| crystal | symmetry | case | theory | remark | surface energy σ [J/m^2] | expt. |
|---|---|---|---|---|---|---|
| orthorhombic Rh2Sn | Pnma, No. 62 | (010) surface plane, t_film = 4.2 Å | r2SCAN | doubtful: it includes the strain energy of another functional's geometry | 1.59 | - |
| orthorhombic Sc3InAlN5 | Imm2, No. 44 | (010) surface plane, t_film = 9.0 Å | r2SCAN | - | 1.14 | - |
| orthorhombic TiNbGe4 | F222, No. 22 | (110) surface plane, t_film = 6.5 Å | MACE-MPA-0 (machine-learned potential) | - | 1.46 | - |
| Cu | Fm-3m | (110) surface, 3.8 Å film | PBE | - | 1.93 | Cu (Fm-3m): mean surface energy = 1.65 J/m² (solid-vapour) |
| MnP-type NiSi | Pnma, No. 62 | (100) surface plane, t_film = 7.7 Å | PBE | doubtful: it includes the strain energy of another functional's geometry | 2.08 | - |
| monoclinic Ta6C5Si | C2/m, No. 12 | (100) surface plane, t_film = 9.7 Å | PET-OMAD-S (machine-learned potential) | - | 3.52 | - |
| hcp Ag | - | (0001) surface plane, t_film = 11.8 Å | PET-MAD-S 1.6 (machine-learned potential) | - | 0.90 | Ag (Fm-3m): mean surface energy = 1.14 J/m² |
| orthorhombic HfTiN | Cmmm, No. 65 | (010) surface plane, t_film = 14.9 Å | rev-vdW-DF2 | doubtful: it includes the strain energy of another functional's geometry | 2.92 | - |
| hcp Sc | P63/mmc | (10-10) surface, 11.4 Å film | PBEsol | - | 1.32 | - |
| trigonal Ge2SiC | P3m1, No. 156 | (11-20) surface plane, t_film = 3.5 Å | LDA | doubtful: it includes the strain energy of another functional's geometry | 0.55 | - |
| orthorhombic W2MoSi6 | C222, No. 21 | (001) surface plane, t_film = 13.2 Å | optB88-vdW | doubtful: it includes the strain energy of another functional's geometry | 2.08 | - |
| hexagonal MoSn2 | P6222, No. 180 | (0001) surface plane, t_film = 4.9 Å | optB88-vdW | doubtful: it includes the strain energy of another functional's geometry | 1.15 | - |
| cubic PdSe2 | Pa-3, No. 205 | (001) surface plane, t_film = 15.8 Å | MACE-MPA-0 (machine-learned potential) | - | 0.19 | - |
| SrCaPBr | P4/mmm | (110) surface, 6.1 Å film | revPBE+D3 | doubtful: it includes the strain energy of another functional's geometry | 0.44 | - |
| monoclinic GaInAlN3 | C2/m, No. 12 | (100) surface plane, t_film = 15.0 Å | PBEsol | - | 2.17 | - |
| rhombohedral VSiC2 | R3m, No. 160 | (11-20) surface plane, t_film = 4.6 Å | PBE | doubtful: it includes the strain energy of another functional's geometry | 2.17 | - |